Calculations on NiAs-type NiSe (at 7.5 GPa) with DFT (r2SCAN) yield a change in volume of -5.167 %.
Calculations on WCrP2Cl2 (P-6m2) (at 1 GPa) with rev-vdW-DF2 yield a change in volume of -1.641 %.